BLYP gives NbSiSb in P4/nmm, tetragonal a density of states within about 0.2 eV of the Fermi energy of 0.233 states/eV per atom. r2SCAN+SOC gives CaCuSb in P4/nmm a density of states within about 0.4 eV of the Fermi energy of 0.123 states/eV per atom.